Computed values

r2SCAN predicts that a (10-10)-oriented FeCa3O5 surface (P6_3/mmc, #194) has a surface formation energy of 0.8 J/m^2.

r2SCAN gives a (10-1)-oriented Ga2Be4Ge3SiN10 surface (P2_1, #4) a surface formation energy of 2.0 J/m^2.

r2SCAN gives a (112)-oriented La2BaSe4 surface (I-42d, #122) a surface formation energy of 0.6 J/m^2.

r2SCAN predicts that the (02-21) surface of HfMn3Co3Ru (R-3m) has a surface formation energy of 2.2 J/m^2.

r2SCAN+rVV10 gives the (100) surface of TaOI2Cl (C2/m) a surface formation energy of 0.1 J/m^2.

r2SCAN predicts that a (11-1)-oriented Ca2C2O6 surface (C2/m, #12) has a surface formation energy of 0.3 J/m^2. Experiment gives Ca2C2O6 (R-3c) a surface energy of 0.23 J/m² (experimental).

r2SCAN gives a (10-11)-oriented GaMn3NbHf surface (P6_3mc, #186) a surface formation energy of 2.3 J/m^2.

r2SCAN predicts that a (10-12)-oriented AlGa5Au3 surface (P3m1, #156) has a surface formation energy of 0.9 J/m^2.

r2SCAN gives the (001) surface of TaVPt6 (P4/mmm) a surface formation energy of 2.0 J/m^2.

r2SCAN predicts that a (112)-oriented CaSiO3 surface (Imma, #74) has a surface formation energy of 1.1 J/m^2.

PBEsol gives a (010)-oriented HgAu3V10Nb2 surface (Pmmm, #47) a surface formation energy of 2.4 J/m^2.

r2SCAN gives a (001)-oriented SnK2Te3 surface (Cmce, #64) a surface formation energy of 0.2 J/m^2.

r2SCAN predicts that a (001)-oriented MnTiH surface (Pmma, #51) has a surface formation energy of 1.7 J/m^2.

r2SCAN gives the (100) surface of ZnVN2 (Pna21) a surface formation energy of 1.3 J/m^2.

r2SCAN gives the (021) surface of DyPtAu (Cmcm) a surface formation energy of 1.3 J/m^2.

r2SCAN predicts that a (105)-oriented Fe2Ti4Mg surface (I4/mmm, #139) has a surface formation energy of 1.9 J/m^2.

r2SCAN+rVV10 gives a (0001)-oriented SnHfSe3 surface (R-3, #148) a surface formation energy of 0.2 J/m^2.

r2SCAN predicts that a (011)-oriented MnMo3C2 surface (Pc, #7) has a surface formation energy of 2.6 J/m^2.

r2SCAN predicts that a (331)-oriented inverse Heusler SnNiMn2 surface has a surface formation energy of 1.1 J/m^2.

r2SCAN predicts that a (20-21)-oriented In3Cu2La3 surface (P-62m, #189) has a surface formation energy of 0.9 J/m^2.

r2SCAN+rVV10 predicts that a (001)-oriented Zr2Sc5S8 surface (I4/mmm, #139) has a surface formation energy of 0.8 J/m^2.

r2SCAN gives a (110)-oriented Fe4CaAs12 skutterudite surface a surface formation energy of 1.1 J/m^2.

r2SCAN+rVV10 gives a (100)-oriented Sn3InSb surface (Imma, #74) a surface formation energy of 0.6 J/m^2.

r2SCAN predicts that a (111)-oriented BaB6O surface (P4/mmm, #123) has a surface formation energy of 1.6 J/m^2.

r2SCAN predicts that the (20-1) surface of Cd2(SeO3)(SeO4) (Cm) has a surface formation energy of 0.3 J/m^2.

r2SCAN predicts that a (101)-oriented MoLa2O6 surface (I-42m, #121) has a surface formation energy of 0.7 J/m^2.

r2SCAN+rVV10 gives a (001)-oriented SnHgGeAs2 surface (Imma, #74) a surface formation energy of 0.3 J/m^2.

r2SCAN predicts that a (102)-oriented PtNi3Ta4B4 surface (Pm, #6) (NSP calculation) has a surface formation energy of 3.4 J/m^2.

r2SCAN predicts that a (110)-oriented Ru3Ta surface (Pm-3m, #221) has a surface formation energy of 2.8 J/m^2.

r2SCAN+rVV10 gives the (11-20) surface of Zn6In3GaAl2S15 (P31m) a surface formation energy of 0.6 J/m^2.

r2SCAN predicts that a (011)-oriented CrY2C2 surface (Pnma, #62) has a surface formation energy of 1.6 J/m^2.

r2SCAN gives a (110)-oriented ReTa4Ba3O15 surface (P4/mbm, #127) a surface formation energy of 1.2 J/m^2.